DFT results

Task: estimate the BEEF-vdW on rescaled rev-vdW-DF2 geometries result for a substitutional Ni impurity at a lattice site 3.6 Å beneath the (100) surface of Cu (remark: the same calculation in rev-vdW-DF2 missed its lab check on pure metals).
Answer: substitution energy relative to bulk Cu and ferromagnetic bulk Ni -0.01 eV and segregation energy E_seg with respect to the same type of site at a depth of 5.4 Å (negative if this site is favoured) 0.01 eV

Task: estimate the BEEF-vdW on rescaled rev-vdW-DF2 geometries result for Rh(100) with one top-layer Rh atom replaced by Ni (remark: the same calculation in rev-vdW-DF2 missed its lab check on pure metals; run without spin, though it may be magnetic).
Answer: substitution energy relative to bulk Rh and ferromagnetic bulk Ni 0.01 eV and segregation energy E_seg with respect to the same type of site at a depth of 3.7 Å (negative if this site is favoured) -0.22 eV

Task: estimate the r2SCAN+rVV10 on rescaled rev-vdW-DF2 geometries result for the Ag_Si defect in the terminating Si plane of the C54 TiSi2(111) surface (cell edges a₀ < b₀ < c₀, Ag sits off the site in the optimized structure) (remark: the same calculation in rev-vdW-DF2 missed its lab check on pure metals; the clean surface is partly reconstructed).
Answer: formation energy of substitutional Ag on the Si site (referenced to the elemental solids) 0.89 eV and segregation energy E_seg with respect to the same type of site at a depth of 4.4 Å (negative if this site is favoured) -1.15 eV

Q: What does BEEF-vdW on rescaled rev-vdW-DF2 geometries give for Ru(10-10) with one top-layer Ru atom replaced by As (remark: the same calculation in rev-vdW-DF2 missed its lab check on pure metals)?
A: The substitution energy of As for Ru (As referenced to gas-phase AsH3 minus 3/2 H2, Ru to solid Ru) is -2.44 eV and the segregation energy E_seg with respect to the same type of site at a depth of 4.6 Å (negative if this site is favoured) is -2.55 eV.

Q: What does BEEF-vdW on rescaled rev-vdW-DF2 geometries give for a substitutional As impurity at a lattice site 3.0 Å beneath the (100) surface of Mo (remark: the same calculation in rev-vdW-DF2 missed its lab check on pure metals)?
A: The substitution energy of As for Mo (As referenced to gas-phase AsH3 minus 3/2 H2, Mo to solid Mo) is -0.43 eV and the segregation energy E_seg with respect to the same type of site at a depth of 4.6 Å (negative if this site is favoured) is -0.51 eV.

Q: What does RPBE on rescaled rev-vdW-DF2 geometries give for Al(111) with one top-layer Al atom replaced by O (O moves off-site on relaxation) (remark: the same calculation in rev-vdW-DF2 missed its lab check on pure metals; metastable, as the impurity lies lower away from the site)?
A: The O-for-Al substitutional energy with μ(O) = E(H2O, gas) − E(H2, gas) and μ(Al) = E(solid Al) per atom is -0.52 eV and the segregation energy E_seg with respect to the same type of site at a depth of 4.7 Å (negative if this site is favoured) is -0.38 eV.

Task: estimate the r2SCAN+rVV10 on rescaled rev-vdW-DF2 geometries result for Al/Co-terminated CoAl(110) with one Al atom 2.1 Å below the surface replaced by Mg (remark: the same calculation in rev-vdW-DF2 missed its lab check on pure metals; the slab may have a lower magnetic state).
Answer: formation energy of substitutional Mg on the Al site (referenced to the elemental solids) 1.80 eV and segregation energy E_seg with respect to the same type of site at a depth of 4.1 Å (negative if this site is favoured) 0.16 eV

Task: estimate the rev-vdW-DF2 result for As in place of one Si atom 4.2 Å below the Ru/Si-terminated CsCl-type RuSi(110) surface (remark: this method missed its lab check on pure metals).
Answer: substitution energy of As for Si (As referenced to gas-phase AsH3 minus 3/2 H2, Si to solid Si) 0.57 eV

Q: What does BEEF-vdW on rescaled rev-vdW-DF2 geometries give for Mo in place of one Ni atom 3.8 Å below the Ni-terminated δ-Ni2Si(100) surface (axes b < a < c) (remark: the same calculation in rev-vdW-DF2 missed its lab check on pure metals; the clean slab may be magnetic)?
A: The ΔE for host + Mo(s) → host with Mo replacing one Ni + Ni(s, ferromagnetic) is 1.29 eV.

Q: What does RPBE on rescaled rev-vdW-DF2 geometries give for Sn in place of one Ir atom 0.8 Å below the Si-terminated IrSi(011) surface (axes b < a < c, Sn relaxes off the site) (remark: the same calculation in rev-vdW-DF2 missed its lab check on pure metals)?
A: The substitutional energy of Sn at the Ir site (reference states: crystalline α-Sn and Ir) is 0.53 eV.

Task: estimate the rev-vdW-DF2 result for substitutional Ag at the Nb site 3.3 Å below the Si-terminated NbSi2(10-12) surface (remark: this method missed its lab check on pure metals).
Answer: formation energy of substitutional Ag on the Nb site (referenced to the elemental solids) 3.15 eV and segregation energy E_seg with respect to the same type of site at a depth of 4.1 Å (negative if this site is favoured) -0.35 eV

Q: What does rev-vdW-DF2 give for one Mg-for-Si substitution 4.4 Å deep in tetragonal WSi2(112) with Si termination (remark: this method missed its lab check on pure metals)?
A: The formation energy of substitutional Mg on the Si site (referenced to the elemental solids) is 1.42 eV.

Q: What does BEEF-vdW on rescaled rev-vdW-DF2 geometries give for one C solute atom at a substitutional site 1.7 Å under the FM Ni(100) surface (C moves off-site on relaxation) (remark: the same calculation in rev-vdW-DF2 missed its lab check on pure metals)?
A: The formation energy of substitutional C from gaseous CH4, yielding 2 H2(g) and ferromagnetic bulk Ni is 2.10 eV and the segregation energy E_seg with respect to the same type of site at a depth of 5.2 Å (negative if this site is favoured) is -1.11 eV.

Task: estimate the r2SCAN+rVV10 on rescaled rev-vdW-DF2 geometries result for Ir(111) with one top-layer Ir atom replaced by W (remark: the same calculation in rev-vdW-DF2 missed its lab check on pure metals).
Answer: formation energy of substitutional W on the Ir site (referenced to the elemental solids) -0.79 eV and segregation energy E_seg with respect to the same type of site at a depth of 4.4 Å (negative if this site is favoured) 0.50 eV

Q: What does rev-vdW-DF2 give for Mo/Si-terminated tetragonal MoSi2(110) with one Si atom 2.3 Å below the surface replaced by P (remark: this method missed its lab check on pure metals)?
A: The substitution energy of P for Si (P referenced to gas-phase PH3 minus 3/2 H2, Si to solid Si) is -0.33 eV and the segregation energy E_seg with respect to the same type of site at a depth of 4.5 Å (negative if this site is favoured) is -0.11 eV.

Q: What does BEEF-vdW on rescaled rev-vdW-DF2 geometries give for Ru in place of one N atom 4.8 Å below the N-terminated ε-TaN(10-11) surface (Ru moves off-site on relaxation) (remark: the same calculation in rev-vdW-DF2 missed its lab check on pure metals)?
A: The substitution energy (Ru taken from solid Ru, N returned to gaseous NH3 minus 3/2 H2) is 6.56 eV.

Q: What does r2SCAN+rVV10 on rescaled rev-vdW-DF2 geometries give for Co/Si-terminated CoSi2(110) with one Co atom 3.8 Å below the surface replaced by Cl (remark: the same calculation in rev-vdW-DF2 missed its lab check on pure metals)?
A: The ΔE_sub for μ(Cl) = E(HCl gas) − ½ E(H2 gas) and μ(Co) = E(FM solid Co) is 3.91 eV.

Q: What does RPBE on rescaled rev-vdW-DF2 geometries give for a single W_Si defect in the first atomic layer of Ni/Si-terminated NiSi(010) (b < a < c setting) (remark: the same calculation in rev-vdW-DF2 missed its lab check on pure metals)?
A: The formation energy of substitutional W on the Si site (referenced to the elemental solids) is 2.74 eV and the segregation energy E_seg with respect to the same type of site at a depth of 5.0 Å (negative if this site is favoured) is -0.39 eV.

Q: What does PBEsol on r2SCAN geometries give for Au at an W site in a-WN (site-averaged) (remark: not checked against measurements; a learned potential made the glass)?
A: The E_sub (vs. bulk Au and bulk W) is 2.52 eV.

Task: estimate the rev-vdW-DF2 result for Al/Ir-terminated IrAl(110) with one Al atom 4.4 Å below the surface replaced by W (remark: this method missed its lab check on pure metals).
Answer: formation energy of substitutional W on the Al site (referenced to the elemental solids) 3.27 eV

Q: What does r2SCAN+rVV10 on rescaled rev-vdW-DF2 geometries give for the Sn_Al defect in the topmost plane of the Al-terminated (100) surface of RuAl (remark: the same calculation in rev-vdW-DF2 missed its lab check on pure metals)?
A: The substitutional energy of Sn at the Al site (reference states: crystalline α-Sn and Al) is 0.60 eV and the segregation energy E_seg with respect to the same type of site at a depth of 5.8 Å (negative if this site is favoured) is -0.74 eV.

Task: estimate the RPBE on rescaled rev-vdW-DF2 geometries result for a substitutional Pt impurity at a lattice site 2.2 Å beneath the (110) surface of Nb (remark: the same calculation in rev-vdW-DF2 missed its lab check on pure metals).
Answer: formation energy of substitutional Pt on the Nb site (referenced to the elemental solids) -1.28 eV and segregation energy E_seg with respect to the same type of site at a depth of 4.6 Å (negative if this site is favoured) 0.57 eV

Q: What does r2SCAN+rVV10 on rescaled rev-vdW-DF2 geometries give for substitutional S at the Mo site 0.6 Å below the Si-terminated Mo3Si(110) surface (S moves off-site on relaxation) (remark: the same calculation in rev-vdW-DF2 missed its lab check on pure metals; metastable, as the impurity lies lower away from the site)?
A: The S-for-Mo substitutional energy with μ(S) = E(H2S, gas) − E(H2, gas) and μ(Mo) = E(solid Mo) per atom is 1.15 eV and the segregation energy E_seg with respect to the same type of site at a depth of 4.1 Å (negative if this site is favoured) is -0.80 eV.

Q: What does RPBE on rescaled rev-vdW-DF2 geometries give for substitutional Cu (Si site, 4.2 Å deep) in Si-terminated RhSi(011) (MnP prototype) (b < a < c setting) (remark: the same calculation in rev-vdW-DF2 missed its lab check on pure metals)?
A: The formation energy of substitutional Cu on the Si site (referenced to the elemental solids) is 2.40 eV.

Q: What does r2SCAN+rVV10 on rescaled rev-vdW-DF2 geometries give for Si/Ti-terminated TiSi(210) with one Si atom 5.0 Å below the surface replaced by As (axes b < c < a) (remark: the same calculation in rev-vdW-DF2 missed its lab check on pure metals)?
A: The substitution energy of As for Si (As referenced to gas-phase AsH3 minus 3/2 H2, Si to solid Si) is -0.43 eV.

Q: What does RPBE on rescaled rev-vdW-DF2 geometries give for As in place of one Al atom 5.5 Å below the Al-terminated γ-TiAl(110) surface (indices of the four-atom cell) (remark: the same calculation in rev-vdW-DF2 missed its lab check on pure metals)?
A: The substitution energy of As for Al (As referenced to gas-phase AsH3 minus 3/2 H2, Al to solid Al) is -0.50 eV.

Q: What does rev-vdW-DF2 give for a single Ge_Al defect 5.3 Å beneath the Al-terminated Al3Ta(110) surface (remark: this method missed its lab check on pure metals)?
A: The formation energy of substitutional Ge on the Al site (referenced to the elemental solids) is 0.51 eV.

Q: What does r2SCAN+rVV10 on rescaled rev-vdW-DF2 geometries give for one Mg atom filling a single Si vacancy 3.0 Å beneath the Co/Si-terminated (100) facet of CoSi (remark: the same calculation in rev-vdW-DF2 missed its lab check on pure metals; the slab may have a lower magnetic state; the clean slab may be magnetic)?
A: The formation energy of substitutional Mg on the Si site (referenced to the elemental solids) is 1.51 eV.

Task: estimate the r2SCAN+rVV10 on rescaled rev-vdW-DF2 geometries result for the Ti_Si defect in the topmost plane of the Si-terminated (10-12) surface of TaSi2 (remark: the same calculation in rev-vdW-DF2 missed its lab check on pure metals).
Answer: formation energy of substitutional Ti on the Si site (referenced to the elemental solids) 1.27 eV and segregation energy E_seg with respect to the same type of site at a depth of 4.2 Å (negative if this site is favoured) 0.34 eV

Task: estimate the rev-vdW-DF2 result for substitutional Mo at the Zr site 4.6 Å below the Si-terminated ZrSi2(021) surface (axes c < a < b) (remark: this method missed its lab check on pure metals).
Answer: formation energy of substitutional Mo on the Zr site (referenced to the elemental solids) 1.87 eV

Q: What does r2SCAN+rVV10 on rescaled rev-vdW-DF2 geometries give for I in place of one Al atom in the top plane of the Al/Rh-terminated RhAl(110) surface (I relaxes off the site) (remark: the same calculation in rev-vdW-DF2 missed its lab check on pure metals)?
A: The substitution energy of I for Al (I referenced to gas-phase HI minus ½ H2, Al to solid Al) is 0.55 eV and the segregation energy E_seg with respect to the same type of site at a depth of 4.3 Å (negative if this site is favoured) is -6.32 eV.

Q: What does BEEF-vdW on rescaled rev-vdW-DF2 geometries give for Pt in place of one Ni atom 1.4 Å below the Al-terminated NiAl(100) surface (remark: the same calculation in rev-vdW-DF2 missed its lab check on pure metals; the clean slab may be magnetic)?
A: The ΔE for host + Pt(s) → host with Pt replacing one Ni + Ni(s, ferromagnetic) is -0.57 eV.